Calculations on a neutral Cu interstitial in Mg4SeTe3 (Cm) (32-atom cell) with SCAN (remark: doubtful) yield a net spin moment of the cell of 0.957 μB.
With vdW-DF-cx, we obtain for V substituting for W in WMoSe4 (P-6m2) (1 in 4) (remark: doubtful: the moment doesn't fit the electron count, so bands are partly filled on this k-mesh) a net spin moment of the cell of 0.623 μB and a largest spin moment on one atom of 0.319 μB.
Calculations on silicon substituting for phosphorus (Si(P)) (site 2 of 2) in ordered GaP0.875As0.125 (F-43m, cubic) (7.14% Si) with DFT (PBE) (remark: doubtful) yield a net spin moment of the cell of 0.211 μB and a largest spin moment on one atom of 0.034 μB.
With r2SCAN+D3(BJ), we obtain for bismuth substituting for germanium (Bi(Ge)) in germanium(IV) sulfide (C2/m, monoclinic) (1 in 12) a net spin moment of the cell of 1 μB and a largest spin moment on one atom of 0.139 μB.
Calculations on bismuth substituting for hafnium (Bi(Hf)) (site 1 of 2) in Hf2GeSiO8 (I-4, tetragonal) (1 in 4) with DFT (PBE) (remark: doubtful) yield a net spin moment of the cell of 0.399 μB and a largest spin moment on one atom of 0.080 μB.
With DFT (PBEsol), we obtain for Cl substituting for S (next to 3 Sn) in ZrSn3S8 (R-3m) (1 in 32) (remark: doubtful) a net spin moment of the cell of 0.000 μB and a largest spin moment on one atom of 0.000 μB.
Calculations on Y substituting for Zr (site 2 of 2) in HfZr3O8 (I-42m) (8.33% Y) with DFT (PBEsol) (remark: doubtful: the moment doesn't fit the electron count, so bands are partly filled on this k-mesh) yield a net spin moment of the cell of 0.771 μB and a largest spin moment on one atom of 0.038 μB.
With vdW-DF-C09, we obtain for neutral nitrogen in an interstitial position (N(i)) in Na5NiSO2 (P4/mmm, tetragonal) (36-atom cell) a net spin moment of the cell of 6.087 μB and a largest spin moment on one atom of 1.054 μB.
With PBE+D3(BJ), we obtain for bromine substituting for tellurium (Br(Te)) (next to 3 V) in WVS2Te2 (P3m1, trigonal) (1 in 8) a net spin moment of the cell of 1.673 μB and a largest spin moment on one atom of 0.373 μB.
Calculations on zinc substituting for silver (Zn(Ag)) (site 2 of 3) in NaAgCl2 (P3m1, trigonal) (1 in 9) with DFT (PBEsol) (remark: doubtful: the moment doesn't fit the electron count, so bands are partly filled on this k-mesh) yield a net spin moment of the cell of 0.778 μB and a largest spin moment on one atom of 0.279 μB.
Calculations on phosphorus substituting for oxygen (P(O)) in CsBe2BO3F2 (R32, rhombohedral) (1 in 12) with r2SCAN+D3(BJ) yield a net spin moment of the cell of 1 μB and a largest spin moment on one atom of 0.207 μB.
Calculations on nitrogen substituting for oxygen (N(O)) (3-fold site) in disodium chromate (Cmcm, orthorhombic) (4.17% N) with DFT (r2SCAN) yield a net spin moment of the cell of 1 μB and a largest spin moment on one atom of 0.509 μB.
With HSE06+D3(BJ)-ATM, we obtain for fluorine substituting for oxygen (F(O)) in Ba3BAsO3 (P63/mmc, hexagonal) (16.7% F) (remark: doubtful) a net spin moment of the cell of 0.337 μB and a largest spin moment on one atom of 0.015 μB.
With DFT (PBEsol), we obtain for Sb substituting for Si (site 2 of 4) in SnSi4C5 (R3m) (1 in 12) (remark: doubtful) a net spin moment of the cell of 0.312 μB and a largest spin moment on one atom of 0.034 μB.
Calculations on a neutral missing sulfur atom (v(S)) (site 2 of 2) in Pb4S2SeTe (R3m, rhombohedral) (under -2% of biaxial strain in the (0001) plane, 32-atom cell) with DFT (PBE) (remark: doubtful) yield a net spin moment of the cell of 0.146 μB and a largest spin moment on one atom of 0.013 μB.
Calculations on a neutral missing nitrogen atom (v(N)) (next to 3 Ge) in ordered Ge2.5Si0.5N4 (I-4, tetragonal) (28-atom cell) with TPSS yield a net spin moment of the cell of 0.999 μB and a largest spin moment on one atom of 0.232 μB.
With DFT (r2SCAN), we obtain for a neutral missing nickel atom (v(Ni)) (3-fold site) in Ni20B6Sn3 (Fm-3m, cubic) (29-atom cell) (remark: doubtful) a net spin moment of the cell of 0.001 μB.
With DFT (PBEsol), we obtain for Ag substituting for Cd in CdB2HfO6 (R-3) (1 in 4) a net spin moment of the cell of 1 μB and a largest spin moment on one atom of 0.436 μB.
Calculations on Pb substituting for Sb (site 2 of 2) in a sheet of Bi2Sb2SeSTe4 (1 in 4) with PBEsol+D3 (remark: doubtful) yield a net spin moment of the cell of 0.091 μB and a largest spin moment on one atom of 0.011 μB.
Calculations on P substituting for C (site 2 of 6) in TiSiC2 (P3m1) (1 in 24) with r2SCAN+D3(BJ)-ATM yield a net spin moment of the cell of 1 μB and a largest spin moment on one atom of 0.115 μB.
Calculations on neutral copper in an interstitial position (Cu(i)) in NaSbTe2 (R-3m, rhombohedral) (28-atom cell) with DFT (r2SCAN) (remark: doubtful) yield a net spin moment of the cell of 0.485 μB and a largest spin moment on one atom of 0.038 μB.
Calculations on aluminum substituting for silicon (Al(Si)) (site 1 of 2) in hafnium orthosilicate (P21, monoclinic) (1 in 4) with DFT (r2SCAN) yield a net spin moment of the cell of 1 μB and a largest spin moment on one atom of 0.163 μB.
Calculations on germanium substituting for scandium (Ge(Sc)) in ScAl3O6 (R3, rhombohedral) (1 in 4) with PBE+U yield a net spin moment of the cell of 1 μB and a largest spin moment on one atom of 0.258 μB.
With DFT (r2SCAN), we obtain for silver substituting for strontium (Ag(Sr)) in cubic strontium chloride (1 in 8) a net spin moment of the cell of 0.996 μB and a largest spin moment on one atom of 0.232 μB.